DFT results

Calculations on a C atom (in C10H28N5Ta; bonded to N, and to 3 Ir of the surface) of reacted Ta(NMe2)5 (split into C10H28N5Ta (on Ir and O) and 2 × H (on Ir)) on Ir(111) slab with a p(2×2) array of O adatoms in threefold fcc positions (¼ monolayer) (adsorption density 0.98 nm⁻²) with r²SCAN+rVV10 (remark: other products may be lower) yield a bond length C-N of 1.32 Å, a shortest bond length C-Ir (to the surface) of 2.02 Å, a longest bond length C-Ir (to the surface) of 2.09 Å and a height above the adsorbate-free surface's top heavy atom of 0.3 Å.

With r²SCAN+rVV10, we obtain for a C atom (bonded to N and 3 C; one of 2 alike) of intact adsorbed SiH2(NHtBu)2 on pristine (0001) facet of α-phase Al<sub>2</sub>O<sub>3</sub> (adsorption density 0.73 nm⁻²) (remark: partly dissociated, with a bond stretched by over 18%; a bond of the surface opens) a bond length C-N of 1.50 Å, a bond length C-C of 1.53 Å and a height above the adsorbate-free surface's top heavy atom of 3.3 Å.

Calculations on a C atom (in C6H6N; bonded to N and 2 C) of the adsorbed product of the step OH* + aniline → NHPh* + H2O on OH-terminated β-Ga<sub>2</sub>O<sub>3</sub>(010) with 5.8 terminal and 5.8 bridging hydroxyls per nm² (adsorption density 0.73 nm⁻²) with r²SCAN+rVV10 (remark: the product may have lower forms) yield a bond length C-N of 1.38 Å, a bond length C-C of 1.41 Å and a height above the adsorbate-free surface's top heavy atom of 0.8 Å.

Calculations on a B–C defect pair (B<sub>Si</sub>–C<sub>N</sub>) in β-trisilicon tetranitride in P6<sub>3</sub>/m (q = +2, point group C1) with RPBE at r²SCAN's lattice yield a bond length C-N (at the defect) of 1.358 Å and a mean distance from B to 3 N neighbours (for the defect's B) of 1.484 Å.

Calculations on a C atom (in C12H29N3Ta; bonded to N and 3 C) of reacted Ta(NtBu)(NEt2)3 (split into C12H29N3Ta (on Si and Ti) and C4H10N (on Si and Ti)) on TiSi<sub>2</sub>(001) (Strukturbericht C54, clean surface) (adsorption density 0.64 nm⁻²) with r²SCAN+rVV10 (remark: the thin slab distorts; the surface is metastable, as it has a lower form; other products may be lower) yield a bond length C-N of 1.43 Å, a shortest bond length C-C of 1.53 Å, a longest bond length C-C of 1.54 Å and a height above the adsorbate-free surface's top heavy atom of 3.7 Å.

Calculations on a C–N defect pair (C<sub>O</sub>–N<sub>O</sub>) in monoclinic hafnium dioxide in P2<sub>1</sub>/c (net charge +2, oxygen site of coordination number 3, defect symmetry C1) with PBEsol at r²SCAN's lattice yield a bond length C-N (at the defect) of 1.246 Å.

With r²SCAN+rVV10, we obtain for a C atom (in C6H6N; bonded to N and 2 C) of the adsorbed product of the step aniline → NHPh* + H* (aniline dissociates at a bond to H) on uncovered (0001) face of ruthenium (adsorption density 0.99 nm⁻²) (remark: the product may have lower forms) a bond length C-N of 1.36 Å, a bond length C-C of 1.45 Å and a height above the adsorbate-free surface's top heavy atom of 2.1 Å.

Calculations on a C–C defect pair (C<sub>B</sub>–C<sub>B</sub>) in cubic boron nitride (Cs geometry, charge q = +1) with PBEsol at r²SCAN's lattice yield a bond length C-N (the shortest at the defect) of 1.427 Å and a mean distance from C to 3 N neighbours (for the defect's C with the longer distance to its nearest N) of 1.454 Å.

Calculations on a C–N defect pair (C<sub>O</sub>–N<sub>O</sub>) in α-quartz silicon(IV) oxide in P3<sub>2</sub>21 (q = 0, point group C1) with PBEsol at r²SCAN's lattice yield a bond length C-N (at the defect) of 1.451 Å.

Calculations on a C atom (bonded to N and 2 C, and to Rh of the surface; one of 2 alike) of intact adsorbed benzotriazole on uncovered (111) face of rhodium (adsorption density 1.01 nm⁻²) with r²SCAN+rVV10 yield a bond length C-N of 1.38 Å, a shortest bond length C-C of 1.43 Å, a longest bond length C-C of 1.46 Å, a bond length C-Rh (to the surface) of 2.18 Å and a height above the adsorbate-free surface's top heavy atom of 2.0 Å.

Calculations on an interstitial C atom (C<sub>i</sub>) in wurtzite aluminium nitride (q = +2, C3v) with PBEsol at r²SCAN's lattice yield a bond length C-N (at the defect) of 1.198 Å.